Computed values

formula; space group; case; method; remark; equilibrium E_a for Pd-vacancy-assisted diffusion from the ground-state site, Pd-rich [eV]; Q (V_Pd mechanism, equilibrium, Si-rich, from the most stable site) [eV]
Pd2Si (palladium silicide); P-62m; solute Cr atoms, element-rich limits at μ_i = μ_i(pure element) or where a vacancy formation energy reaches zero, other compounds neglected; DFT-r2SCAN; this method missed its lab check; 3.54; 1.59